Crystal, System, Functional, Remark, Hirshfeld charge of the selenium atom [e], Hirshfeld charge of the chlorine atom [e], Hirshfeld partial charge on the N(CH(CH₃)₂)₂ ligand [e], Hirshfeld spin population on the Se atom, Hirshfeld spin population on the Cl atom, Stockholder spin population of the NiPr2 ligand
gaseous SeCl(NiPr2)⁺, "doublet, cation of: chloro(diisopropylamido)selenium", ωB97X-D3(BJ), the ion is at best metastable, 0.43, 0.06, 0.51, 0.37, 0.06, 0.57